Within r²SCAN+rVV10 with HSE06 band edges, interstitial Cl in h-BN (P63/mmc) (remark: a lower state may be missing; the host's gap may be too narrow) is found to have a (1+/0) level relative to the valence band maximum of 1.17 eV, a (1+/0) level's depth below the conduction band minimum of 4.34 eV, a (0/1-) level relative to the valence band maximum of 1.93 eV and a (0/1-) level's depth below the conduction band minimum of 3.58 eV.
Within HSEsol, Na_Ga in β-Ga2O3 (most stable configuration of each charge state) (remark: not checked against measurements) is found to have a (1-/2-) level relative to the valence band maximum of 1.35 eV, a pressure coefficient of the (-1/-2) charge transition level with respect to the valence band edge of 3 meV/GPa and a pressure coefficient of EC − ε(-1/-2) of 42 meV/GPa.